First-principles data

Compound & Space group & System & Functional & Remark & Isotropic part of the ²⁹Si hyperfine tensor [MHz] & Axial spin-dipolar term b of the ²⁹Si A-tensor (A∥ = a_iso + 2b) [MHz] \\
\hline
diamond cubic Si & Fd-3m & Au on Si's site next to C on Si's site, charge 0, spin 1/2, about Cs symmetry, nucleus: Si with 4 Si at 2.36 Å, 3.87 Å from the atom with the most spin & r²SCAN on HSE06 geometries & the isotropic part lacks core polarization & -16.7 & -3.31 \\
4H-SiC & P63mc & interstitial Fe, 4H polytype, charge +1, spin 3/2, about C3v symmetry, nucleus: Si with 4 C at 1.86 to 1.88 Å, 3.93 Å from the atom with the most spin, mean of 3 alike & DD-PBE0 on HSE06 geometries & the isotropic part lacks core polarization & -11.3 & -1.29 \\